Computed values

When a surface Ru atom (bonded to 9 Ru, and to Co of the adsorbate; level with the adsorbate-free surface's top heavy atom; one of 3 alike) beside the adsorbed product of the step Co(C5H5)(CO)* → Co(C5H5)* + CO* (earlier: CoCp(CO)2 dissociates at its bond to CO) on bare Ru(0001) slab (areal coverage of 0.99 per square nanometer) is calculated with PBEsol ΔSCF on r2SCAN+rVV10 geometries (remark: its lab check passed, but had no case like this; not fully relaxed in its magnetic state; may be in another magnetic state; the product may have lower forms), the E_B(Ru 3d5/2) (E_F = 0, calibrated to one experimental line) is 279.81 eV and the Ru 3d5/2 chemical shift referenced to the substrate's own Ru 3d5/2 line is -0.18 eV.